Computed values

formula  symmetry  system  method  result
Zr2TiMoC4  C2/m, No. 12  neutral Zr on the Ti site (ZrTi), 32-atom cell  r2SCAN  average DOS within approximately ±0.4 eV of the Fermi level 0.320 states/eV per atom
TaNb2MoCo8  Cm, No. 8  neutral Co vacancy (VCo) (site 3 of 4), 36-atom cell  r2SCAN  average DOS within approximately ±0.4 eV of the Fermi level 1.062 states/eV per atom; spin polarization near EF -10.69 %; largest single-site spin moment (m_max) 1.832 μB
Ni2RhAl4  I4/mmm, No. 139  -  HSE06  average DOS within approximately ±0.4 eV of the Fermi level 0.502 states/eV per atom
CoNiSi4  Pmmn, No. 59  Pd incorporated on the Co sublattice (PdCo), 1 in 4  PBEsol  average DOS within approximately ±0.4 eV of the Fermi level 0.182 states/eV per atom
Ti3AlC  Pm-3m  Ga substituting for Al, 1 in 8  r2SCAN  average DOS within approximately ±0.4 eV of the Fermi level 0.636 states/eV per atom
LaZnGa3  I4mm, No. 107  Li incorporated on the Ga sublattice (LiGa) (5-fold site), 1 in 15  HSE03  average DOS within approximately ±0.4 eV of the Fermi level 0.255 states/eV per atom
La8Ru3Pt2  P-1  neutral Pt-on-La antisite (site 2 of 4), 26-atom cell  r2SCAN  average DOS within approximately ±0.4 eV of the Fermi level 0.616 states/eV per atom
TaCoAl5  P4/mmm, No. 123  Ru incorporated on the Co sublattice (RuCo), 1 in 4  HSE06  average DOS within approximately ±0.4 eV of the Fermi level 0.350 states/eV per atom
In3GaP2Sb2  R3m, No. 160  neutral In vacancy (VIn) (next to 4 P), 32-atom cell  r2SCAN  average DOS within approximately ±0.4 eV of the Fermi level 0.260 states/eV per atom
Zr2GaSb3  P-4m2, No. 115  neutral Ga on the Zr site (GaZr), 24-atom cell  SCAN+rVV10  average DOS within approximately ±0.4 eV of the Fermi level 0.472 states/eV per atom
Hf2GaC  R3m, No. 160  neutral Hf vacancy (VHf) (site 2 of 2), 28-atom cell  LAK  average DOS within approximately ±0.4 eV of the Fermi level 0.378 states/eV per atom
BaAu3Ge  C2/m, No. 12  Al incorporated on the Ge sublattice (AlGe), 1 in 6  PBEsol  average DOS within approximately ±0.4 eV of the Fermi level 0.377 states/eV per atom